First-principles data

| Crystal | Case | Functional | Remark | Energy change on dissociation at 0 K [eV] |
|---|---|---|---|---|
| gas-phase dissociation nBuSH⁺ → CH3CH2CH2CHSH⁺ + H | parent molecule: 1-butanethiol | ωB97M-V//ωB97X-D3(BJ) | not checked against measurements | 1.65 |
| CBr⁻ formation by gas-phase elimination of atomic I from CBrI⁻ | - | ωB97M-V//ωB97X-D3(BJ) | not checked against measurements | 2.52 |